## adsorbate-free Ru(0001), band of the C-O stretch of CO bonded to Ru (mixed with the C-O stretch of CO bonded to W; one mode per cell) at the reacting site before the step W(CO)5* → W(CO)4* + CO* (earlier: W(CO)6 dissociates at its bond to CO), A_cell = 1.0 nm²
rev-vdW-DF2 results
remark: not checked against measurements
IR intensity per cell with the field normal to the surface: 12 km/mol

## hydroxylated m-HfO2(-111) with 2.3 terminal and 2.3 bridging OH groups per nm², band of the O-H stretch of OH bonded to Hf (one mode per cell) at the reacting site before the step O-H* + TiCl4 → O-TiCl3* + HCl, A_cell = 1.3 nm²
DFT (PBEsol) results
remark: not checked against measurements; rough, from few k-points
in-plane IR intensity per cell (x + y): 10 km/mol

## Si(100)-(2×1), with one H on each dimer atom, band of the bend of SiH bonded to three Si (4 modes per cell) at the reacting site after the step Si-H* + Hf(NEt2)4 → Si-Hf(NEt2)3* + HNEt2, 1.2 nm² cell
r2SCAN+rVV10 results
remark: not checked against measurements; the product may have lower forms
IR intensity per cell with the field normal to the surface: 0.7 km/mol

## β-Si3N4(0001) (NH2: 6.0 nm⁻², NH: 6.0 nm⁻²), band of the rock of NH2 bonded to Hf and N (mixed with the twist of NH2 bonded to Hf and N; one mode per cell) at the reacting site after the step N-HfCl3* + N2H4 → N-HfCl2(NHNH2)* + HCl (earlier: HfCl4 binds at N-H and loses Cl as HCl), A_cell = 1.5 nm²
rev-vdW-DF2 results
remark: not checked against measurements; the product may have lower forms; less sure, as it couples to atoms that were held
IR intensity per cell with the field normal to the surface: 0.2 km/mol

## OH-terminated amorphous InGaZnO4 (6.9 OH nm⁻²), band of the Ga-O stretch of O bonded to Ga and Si (the higher in wavenumber of 2 such; one mode per cell) at the reacting site after the step O-H* + O-Si(SiCl3)Cl2* → (O)2Si(SiCl3)Cl* + HCl (earlier: Si2Cl6 binds at O-H and loses Cl as HCl; SiCl3 = trichlorosilyl), A_cell = 1.2 nm²
DFT (PBEsol) results
remark: not checked against measurements; one small patch, and a learned potential made the glass; another conformer than in r2SCAN+rVV10; a dipole slope is far from the other methods'; the product may have lower forms; rough, from few k-points
in-plane IR intensity per cell (x + y): 21 km/mol

## adsorbate-free Rh(111), band of the symmetric Rh-O stretch of OH bonded to three Rh (one mode per cell) at the reacting site after the step H2O → OH* + H* (H2O dissociates at a bond to H), A_cell = 1.0 nm²
r2SCAN+rVV10 results
remark: not checked against measurements; the product may have lower forms
IR intensity per cell with the field normal to the surface: 2.2 km/mol

## α-cristobalite SiO2(101) with 4.9 single silanols per nm², band of the symmetric N-C stretch of CH3 bonded to N (mixed with the N-N stretch of NH bonded to Hf and N; one mode per cell) at the reacting site after the step O-HfCl3* + Me2NNH2 → O-HfCl2(NHNMe2)* + HCl (earlier: HfCl4 binds at O-H and loses Cl as HCl), 1.6 nm² cell
r2SCAN+rVV10 results
remark: not checked against measurements; the product may have lower forms
IR intensity per cell with the field normal to the surface: 3.2 km/mol

## pristine Ge(100) in the p(2×2) asymmetric-dimer structure, band of the antisymmetric C-H stretch of CH3 bonded to C (7 modes per cell) at the reacting site after the step Hf(NEtMe)4 → Hf(NEtMe)3* + NEtMe*, A_cell = 1.3 nm²
r2SCAN+rVV10 results
remark: not checked against measurements; the product may have lower forms
IR intensity per cell with the field normal to the surface: 29 km/mol

## AlN(10-10) passivated with one NH2 group on every outermost Al and one H atom on every outermost N, band of the Mo-Cl stretch of Cl bonded to Mo (one mode per cell) at the reacting site after the step N-H* + MoO2Cl2 → N-MoO2Cl* + HCl, A_cell = 0.9 nm²
rev-vdW-DF2 results
remark: not checked against measurements; the product may have lower forms; less sure, as it couples to atoms that were held
IR intensity per cell with the field normal to the surface: 8.6 km/mol

## Si0.5Ge0.5(100) with every dimer's Si capped by OH and its Ge by H, the OH groups on alternate sides of the row, band of the bend of GeH bonded to three Si (2 modes per cell) at the reacting site before the step O-H* + HfCl4 → O-HfCl3* + HCl, A_cell = 1.2 nm²
rev-vdW-DF2 results
remark: not checked against measurements; one random arrangement of the alloy
IR intensity per cell with the field normal to the surface: 0.9 km/mol

## hydroxyl-covered (0001) face of alpha-Al2O3 with 15.3 bridged OH groups/nm², band of the Al-O stretch of OH bonded to two Al (mixed with the bend of OH bonded to two Al; the lower in wavenumber of 2 such; one mode per cell) at the reacting site after the step O-H* + Hf(MeCp)2Me(OMe) → O-Hf(MeCp)2(OMe)* + CH4, A_cell = 1.4 nm²
r2SCAN+rVV10 results
remark: not checked against measurements; the product may have lower forms; less sure, as it couples to atoms that were held
IR intensity per cell with the field normal to the surface: 5.5 km/mol

## Ir(111), with a quarter layer of O in fcc hollows (2×2), band of the C-C stretch of CH bonded to two C, Ir and Pt (mixed with the C-C stretch of CH bonded to two C and Pt; bend of CH bonded to two C, Ir and Pt; one mode per cell) at the reacting site after the step Pt(MeCp)Me3 → C9H15Pt* + H* (Pt(MeCp)Me3 dissociates at a C-H bond of the ring's methyl), A_cell = 1.0 nm²
DFT (PBEsol) results
remark: not checked against measurements; the product may have lower forms
IR intensity per cell with the field normal to the surface: 1.4 km/mol

## θ_O = 0.5 ML on Mo(110), threefold hollow sites, (2×1), band of the in-plane vibration of H bonded to three Mo (the lower in wavenumber of 2 such; 2 modes per cell) at the reacting site after the step H2 → H* + H* (H2 dissociates at a bond to H), A_cell = 1.1 nm²
rev-vdW-DF2 results
remark: not checked against measurements; the product may have lower forms
IR intensity per cell with the field normal to the surface: 0.3 km/mol